| Crystal | System | Method | Remark | ¹¹⁵In Fermi contact hyperfine coupling [MHz] | Principal hyperfine parameter A_ii of ¹¹⁵In (smallest in magnitude) [MHz] | ¹¹⁵In hyperfine interaction along the principal axis of second-strongest coupling [MHz] | ¹¹⁵In A-tensor principal value (largest by absolute value) [MHz] |
|---|---|---|---|---|---|---|---|
| low-density amorphous InGaZnO₄ (5.24 g/cm³) | In atom (neighbours O at 2.05, 2.17, 2.18, 2.19, 2.29 and 2.60 Å; nearest metal Zn at 3.14 Å; 4.47 Å from the defect) at an O vacancy (charge +1; the missing O was bonded to 2 Ga and 1 Zn; nearest metals Ga at 1.8 Å, Ga at 1.8 Å, Zn at 2.2 Å, Ga at 3.2 Å and In at 3.4 Å) | LAK on r2SCAN geometries | not checked against measurements; a learned potential made the glass; the isotropic part lacks core polarization; this form is never the stable one in HSE06 | 75.4 | 72.7 | 72.9 | 80.4 |